Calculated properties

| Compound | Case | Method | Remark | Bader charge of Al (ground state) [e] | Bader charge of Al (with the core hole, counting its charge) [e] |
|---|---|---|---|---|---|
| bare (0001) surface of α-Al2O3 | surface Al atom (bonded to 3 O, and to C of the adsorbate; 0.5 Å above the adsorbate-free surface's top heavy atom) beside reacted ZnEt2 (split into C2H5Zn (on O) and C2H5 (on Al)), areal coverage of 0.73 per square nanometer | r2SCAN on r2SCAN+rVV10 geometries | other products may be lower | 2.43 | 2.79 |